DFT results

MS-B86bl predicts that a neutral vacant In site (site 2 of 2) in indium gallium aluminum antimonide InGaAlSb3 [Pm, #6] (48-atom cell, from the pure elements) (remark: doubtful: it includes the strain energy of another functional's geometry) has a formation energy of 1.6 eV.
PBEsol+D3(BJ) gives a neutral vacant P site (next to 1 Ga and 3 In) in indium gallium phosphide In2GaP3 [P21, #4] (24-atom cell, from the pure elements) (remark: doubtful: it includes the strain energy of another functional's geometry) a formation energy of 2.6 eV.
DFT (r2SCAN) predicts that neutral antisite Pb on the S sublattice in ordered PbS0.4Se0.6 [C2/m, #12] (30-atom cell, from the pure elements) has a formation energy of 3.4 eV.
DFT (r2SCAN) gives a neutral vacant In site (next to 6 In) in CaPdIn4 intermetallic [P21/m, #11] (24-atom cell, from the pure elements) a formation energy of 1.1 eV.
DFT (PBEsol) predicts that a neutral vacant Ni site in NiSiP2 [P-4m2, #115] (32-atom cell, from the pure elements) has a formation energy of 2.1 eV.
optPBE-vdW predicts that a neutral vacant Ac site in potassium actinium lanthanum sulfide K2AcLaS4 [P2/m, #10] (32-atom cell, from the pure elements) (remark: doubtful: it includes the strain energy of another functional's geometry) has a formation energy of 10.0 eV.
r2SCAN+SOC gives a neutral vacant Pt site in platinum aluminum silicide PtAl4Si [R-3m, #166] (24-atom cell, from the pure elements) a formation energy of 4.4 eV.
r2SCAN+SOC predicts that a neutral vacant C site in CaLa2CBi [P4/mmm, #123] (30-atom cell, from the pure elements) (remark: doubtful: it includes the strain energy of another functional's geometry) has a formation energy of 1.2 eV.
PBEsol+D3(BJ) predicts that a neutral Ga vacancy (next to 1 Ga and 3 Se) in Ga2TeSe [P-6m2] (32-atom cell, from the pure elements) has a formation energy of 2.5 eV.
DFT (PBEsol) gives a neutral Pd vacancy (next to 9 Pd and 3 Ti) in Ti2Pd5 [P-1] (28-atom cell, Pd-rich) a formation energy of 1.9 eV.
hybrid DFT (HSE06) gives a neutral Br vacancy in BaCaSbBr [R-3m] (32-atom cell, from the pure elements) (remark: doubtful: it includes the strain energy of another functional's geometry) a formation energy of 4.2 eV.
SCAN+rVV10 predicts that a neutral vacant S site (next to 3 Mo) in ordered W0.25Mo0.75STe [Pmm2, #25] (24-atom cell, from the pure elements) (remark: doubtful: it includes the strain energy of another functional's geometry) has a formation energy of 3.3 eV.